Calculated properties

MACE-MPA-0 (machine-learned potential) gives Sc3Pd2Zn3Ga (space group P-6) a formation energy of -0.6 eV per atom.

MACE-MPA-0 (machine-learned potential) predicts that Ti2Nb4Ni9 (space group P-1) has a volume of 13 Å³ per atom.

MACE-MPA-0 (machine-learned potential) predicts that InRuNi2C (space group P4/mmm) has a bulk modulus of 173 GPa.

PBEsol predicts that LuCrB4 (space group Cmmm) has a density of states within about 0.4 eV of the Fermi level of 0.233 states/eV per atom.